{"compound": "rock salt titanium monocarbide", "space_group": "Fm-3m", "system": "uniaxially strained by +0.5% along [110]", "method": "TPSS", "calculated band gap [eV]": 0.00}
{"compound": "InNbO4", "space_group": "P2/c", "method": "CAM-B3LYP", "calculated band gap [eV]": 8.06}
{"compound": "Mg2Cd2SSe2Te", "space_group": "Amm2", "method": "DFT-HSE06", "calculated band gap [eV]": 1.96}
{"compound": "PdAl6Ge2", "space_group": "P-62m", "method": "DFT-HSE06", "calculated band gap [eV]": 0.00}
{"compound": "GaGeSb", "space_group": "R-3m", "method": "SG4", "calculated band gap [eV]": 0.00}
{"compound": "CdSnBr4", "space_group": "C2/m", "method": "evGW0@r2SCAN", "calculated band gap [eV]": 3.68}
{"compound": "AgIr2Cu", "space_group": "P4/mmm", "system": "same cell size and shape as RuIr2Cu", "method": "DFT-r2SCAN", "calculated band gap [eV]": 0.00}
{"compound": "ordered Mg0.25Hg0.75S", "space_group": "P3m1", "system": "[1-100], [0001] shear strain component = +4.5%", "method": "PBEsol0", "calculated band gap [eV]": 1.54}
{"compound": "Ca4SeTe3", "space_group": "Cmmm", "system": "+3% uniaxial strain along [010]", "method": "DFT (LDA)", "calculated band gap [eV]": 1.44}
{"compound": "Ag2CrInO4", "space_group": "C2/m", "method": "DFT-PBEsol", "remark": "not the ground state", "calculated band gap [eV]": 0.24}
{"compound": "Ti3Sn", "space_group": "Pm-3m", "system": "-0.8% biaxial strain parallel to (001)", "method": "DFT-r2SCAN", "calculated band gap [eV]": 0.00}
{"compound": "MgZrIrCo", "space_group": "F-43m", "system": "+1.5% biaxial strain parallel to (110)", "method": "DFT-HSE06", "calculated band gap [eV]": 0.00}
{"compound": "Cd3S2Se", "space_group": "Immm", "method": "rSCAN", "calculated band gap [eV]": 0.27}
{"compound": "Sr2AuP", "space_group": "R-3m", "method": "DFT-PBEsol", "calculated band gap [eV]": 0.33}
{"compound": "InGa5BAs7", "space_group": "R3m", "system": "uniaxially strained by +1.5% along [0001]", "method": "DFT-PBEsol", "calculated band gap [eV]": 0.00}
{"compound": "wolframite-type magnesium tungsten oxide", "system": "+2% (001) biaxial strain, out-of-plane dimension fixed", "method": "DFT-PBEsol", "calculated band gap [eV]": 3.33, "measured": "unstrained MgWO4 (wolframite, P2/c): band gap 4.06 eV (direct, optical absorption)"}
{"compound": "Sn7Se2Te5", "space_group": "C2/m", "system": "[100], [010] shear strain component = +4.5%", "method": "vdW-DF3-opt2", "calculated band gap [eV]": 0.00}
{"compound": "Y2NiZn", "space_group": "P4/mmm", "method": "HISS", "calculated band gap [eV]": 0.00}
{"compound": "AIS (AgInS2)", "space_group": "C2/m", "method": "DFT-HSE06", "calculated band gap [eV]": 1.95, "measured": "AgInS2 (phase not stated): band gap 1.87 eV (approximate)"}
{"compound": "BaCu2Al", "space_group": "R-3m", "method": "HSEsol", "calculated band gap [eV]": 0.00}
{"compound": "InGa3Te2Se2", "space_group": "R3m", "system": "-1% biaxial strain parallel to (0001)", "method": "SCAN+rVV10", "calculated band gap [eV]": 0.45}
{"compound": "PdAuSn", "space_group": "F-43m", "method": "DFT (LDA)", "calculated band gap [eV]": 0.00}
{"compound": "AgCd2InS4", "space_group": "I-42m", "method": "WC", "calculated band gap [eV]": 0.69}
{"compound": "ordered In0.4Al0.6N", "space_group": "R3m", "method": "r2SCANh+SOC", "calculated band gap [eV]": 2.03}
{"compound": "V3Zn", "space_group": "Cmmm", "method": "DFT-HSE06", "calculated band gap [eV]": 0.00}
{"compound": "Nb10SnPb", "space_group": "C2/m", "system": "-2.25% uniaxial strain along [100], other dimensions held", "method": "DFT-HSE06", "calculated band gap [eV]": 0.00}
{"compound": "Sc4Au3Al", "space_group": "R-3m", "system": "under 3 GPa", "method": "DFT-r2SCAN", "calculated band gap [eV]": 0.00}
{"compound": "TiPtAuCu", "space_group": "I-4m2", "method": "DFT-PBEsol", "calculated band gap [eV]": 0.00}
{"compound": "TeI3", "space_group": "Cm", "system": "same cell size and shape as TeBr3", "method": "r2SCAN+D3(BJ)", "calculated band gap [eV]": 1.08}
{"compound": "Y2In3Ga3N8", "space_group": "P3m1", "method": "TASK", "calculated band gap [eV]": 1.45}
{"compound": "sulphur trioxide (SO3)", "space_group": "P2_1/c", "system": "[001], [010] shear strain component = +4.5%", "method": "DFT (LDA)", "calculated band gap [eV]": 5.32}
{"compound": "Cd2SnS2Se", "space_group": "P3m1", "method": "PBEsol+SOC", "calculated band gap [eV]": 0.00}